Computed values

formula & space group & system & functional & formation energy [eV atom⁻¹] & experiment \\
\hline
Ac$_2$Ni$_2$Hg & Cmmm, No. 65 & - & DFT-r2SCAN & -0.36 & - \\
SrGaAs & Pnma, No. 62 & - & DFT-r2SCAN & -0.75 & - \\
Cu$_{16}$Cd$_7$GaO$_{32}$ & C2, No. 5 & ISPIN = 1 & r2SCAN+U & -0.86 & - \\
antiperovskite La$_3$InC & - & - & r2SCAN+rVV10 & -0.46 & - \\
PbIn$_{16}$Ge$_7$Te$_{32}$ & I-4, No. 82 & - & HSEsol & -0.23 & - \\
Te & P3121 & - & DFT-r2SCAN & 0.00 & Te (amorphous): formation enthalpy = 2.7 kcal/mol (298 K, amorphous precipitate) \\
Zr$_3$Pd$_{12}$Zn & P4/mmm, No. 123 & - & DFT-r2SCAN & -0.74 & - \\
Sr$_2$Rh & P-3m1, No. 164 & - & DFT-r2SCAN & -0.07 & - \\
Sr$_3$Lu$_4$O$_9$ & R3, No. 146 & - & DFT-r2SCAN & -3.47 & - \\
Ga3AlN4 & Pmn21 & - & DFT-r2SCAN & -0.90 & - \\
AuSbSO$_2$F$_6$ & P2$_1$/c, No. 14 & - & DFT-r2SCAN & -1.75 & - \\
GdCuSi & P6$_3$/mmc, No. 194 & - & DFT-r2SCAN & -0.68 & - \\
Nd$_2$Fe$_{12}$P$_7$ & P-6, No. 174 & - & DFT-r2SCAN & -0.51 & - \\
HfCrSi & Pnma & no spin & DFT-r2SCAN & -0.54 & - \\
ThNi4B & P6/mmm & - & DFT-r2SCAN & -0.47 & - \\
Ta8Au & I4/mmm & - & DFT-r2SCAN & -0.06 & - \\
HgAs$_2$O$_6$ & P-31m, No. 162 & - & DFT-r2SCAN & -1.13 & - \\
Mo$_3$Zn$_2$N & P4$_1$32, No. 213 & - & r2SCAN+rVV10 & -0.24 & - \\
Ge$_2$TeSe & R-3m, No. 166 & - & DFT-HSE06 & -0.08 & - \\
BaGa$_4$O$_7$ & C2/c, No. 15 & - & DFT-r2SCAN & -2.29 & - \\
Co$_2$Ta$_9$S$_6$ & P-62m, No. 189 & - & DFT-PBEsol & -0.83 & - \\
wurtzite-stannite Cu$_2$ZnSiSe$_4$ & - & - & r2SCAN+rVV10 & -0.47 & - \\
Pb$_5$Bi$_4$ & P2$_1$/m, No. 11 & - & r2SCAN+rVV10 & 0.03 & - \\
Ag$_2$Cd(CO$_3$)$_2$ & R-3, No. 148 & - & DFT-HSE06 & -1.05 & - \\